First-principles data

- monoclinic Hf₄MoS (space group C2/m): DFT (r2SCAN) bulk modulus 132 GPa
- ScPtGa5 (space group P4/mmm): DFT (r2SCAN) plasma frequency 5.97 eV, rms Fermi velocity 8.78 ×10⁵ m/s, resistivity times mean free path 12.5 ×10⁻¹⁶ Ω m², lowest plasma frequency 4.06 eV, highest plasma frequency 6.73 eV, resistivity times mean free path along best axis 10.0 ×10⁻¹⁶ Ω m²
- rhombohedral CsGeAt₃ (space group R3m): r²SCAN + spin-orbit coupling r2SCAN gap with the coupling 0.22 eV
- rhombohedral Ba₄As₂Cl (space group R3̄m): r²SCAN+rVV10 quadrupole coupling size (Cl) 3.44 MHz, highest NQR line (Cl) 1.72 MHz
- tetragonal C₈H₈Cl₂CoN₄ (space group I4₁22): r²SCAN+rVV10 formation energy -0.15 eV/atom
- KAuTe3 (space group C2/c): r²SCAN+rVV10 electron mass (along [101]) 0.25 m_e, electron mass (along b) 0.69 m_e, electron mass (at 8° from [10−1]) 1.7 m_e
- tetragonal LiCoPdF₆ (space group P4₂nm): r²SCAN+U distance to the next valence band of its spin 0.00 eV
- HgCd2 (space group I4/mmm): DFT (r2SCAN) bulk modulus 49 GPa